DFT results

| compound | space group | method | remark | formation energy [eV/atom] |
|---|---|---|---|---|
| MgY2Ag | P4mm | HSE | doubtful: it includes the strain energy of another functional's geometry | -0.13 |
| WTaCu2 | P-6m2 | r2SCAN+SOC | - | 0.40 |
| LaSbAs2O8 | I-4 | DFT-LDA | doubtful: it includes the strain energy of another functional's geometry | -2.04 |
| HfAuCd2 | F-43m | SCAN | - | -0.26 |
| CaZnGa | P6_3/mmc | DFT-LDA | - | -0.45 |
| ordered In0.5Al0.5YN2 | I-4 | DFT-LDA | - | -1.28 |
| Ag2HgSnS4 | I-42m | r²SCAN | - | -0.32 |
| CsRbLi4As2 | Pmm2 | rVV10+SOC | - | -0.62 |
| W3Zn2CdGe6 | Fmmm | HSE | - | 0.53 |
| Pt2AgGa | P4/mmm | LAK | - | -0.45 |
| ZnHfN2 | R-3m | GGA-PBEsol | - | -1.02 |
| Be5Cu | F-43m | TPSS | - | -0.06 |
| SnPtGe | F-43m | GGA-PBEsol | - | -0.38 |
| AgCuIn2Se2Te2 | C2 | r²SCAN | - | -0.44 |
| Ag2ThAu2Se4 | C2/m | GGA-PBEsol | - | -0.51 |
| Mg3GaC | Pm-3m | SevenNet-l3i5 (machine-learned potential) | - | 0.09 |